G0W0@ωB97X-D3(BJ)//ωB97X-D3(BJ) predicts that gaseous Ir(iPr-amd)(CO)2 (name: dicarbonyl(N,N'-diisopropylacetamidinato)iridium) (remark: not checked against measurements) has a binding energy of occupied level 37 (counted from the highest, with levels of like energy grouped) of 34.0 eV. DFT (r2SCAN) predicts that the complex formed by Be incorporated on the Ga sublattice and a H interstitial defect in GaAs (charge 0, atom: As with 1 Be at 2.23 Å and 3 Ga at 2.45 Å, 2.2 Å from the defect) has a Bader charge of As (ground state) of -0.98 e and a change in the Bader charge of As (from the perfect crystal) of -0.31 e. RPBE predicts that interstitial F at the metastable form of the coincidence interface of C54 TiSi2(001) with N-terminated TiN(111) (one solute per 1.38 nm² of interface, 7:19 surface-cell match, rotation angle 4.2°, TiN under -3.1% and -3.6% in-plane strain, a shortest, c longest) (remark: the same calculation in r2SCAN missed its lab check; an idealized interface, with no sites tried inside the TiN; the clean interface may be only metastable; the fracture surfaces are metastable; the host has moments that may be an artifact; the conductor would break within itself first) has a Rice-Wang change in the work of separation per solute atom (negative if embrittling) (solute on the TiN fracture surface) of -1.09 eV. LAK on r2SCAN geometries gives an O atom (bonded to 2 In and 2 Zn at 1.98 to 2.27 Å) in amorphous mixed oxide of indium, gallium and zinc in the atomic proportions 2:1:2 (quenched structure 5, no defects) (remark: such values missed their lab check; a learned potential made the glass) a quadrupole coupling C_Q of ¹⁷O of 5.71 MHz.